First-principles data

We ran DFT-r2SCAN on Y3HfFe8 (space group R3m, #160) and found that its PDOS(EF) of yttrium 4d orbitals per eV per atom of Y is 0.41, its PDOS(EF) of hafnium 5d orbitals per eV per atom of Hf is 0.38 and its PDOS(EF) of iron 3d orbitals per eV per atom of Fe is 0.50.

When silver(I) cyanide (AgCN) (space group R3m, #160) is calculated with r2SCAN+rVV10, the Ag 4d orbital occupancy per atom is 9.7, the centroid of the occupied Ag 4d PDOS (E_VBM = 0) is -2.66 eV, the C 2p orbital occupancy per atom is 2.5, the centroid of the occupied C 2p PDOS (E_VBM = 0) is -3.99 eV, the N 2p orbital occupancy per atom is 3.7 and the centroid of the occupied N 2p PDOS (E_VBM = 0) is -4.29 eV.

When LiIn3Cl4 (space group Pmn21, #31) is calculated with r2SCAN+rVV10, the avg. Bader charge (Li) is 0.90 e, the avg. Bader charge (In) is 0.73 e and the avg. Bader charge (Cl) is -0.77 e.

When La6MgIn (space group P4/mmm) is calculated with DFT-r2SCAN (remark: elastically unstable), the elastic stiffness C11 is 68.7 GPa, the elastic stiffness C12 is 6.5 GPa, the elastic stiffness C13 is 22.7 GPa, the elastic stiffness C33 is 37.6 GPa, the elastic stiffness C44 is 20.7 GPa and the elastic stiffness C66 is -1.2 GPa.